First-principles data

* titanium iridium platinum silicide Ti<sub>2</sub>IrPtSi<sub>4</sub> (#6), -3% isotropic strain within the (100) plane: DFT (LDA) maximum distance from Ti to its first-shell neighbors 3.007 Å, strain perpendicular to the (100) plane 3.022 %
* ordered Sn<sub>0.5</sub>Ge<sub>0.25</sub>Si<sub>0.25</sub> (#160): PET-MAD-S 1.6 (machine-learned potential) volume per atom 28.2 Å³ per atom
* ordered Hf<sub>0.5</sub>Ti<sub>0.5</sub>Si (#11), -2.4% strain applied along the [001] axis: DFT-PBEsol maximum distance from Ti to its first-shell neighbors 2.805 Å, mean lateral strain ε<sub>lat</sub> 0.703 %
* EuZrO2S (P4/mmm): MACE-MPA-0 (machine-learned potential) volume per atom 18.0 Å³ per atom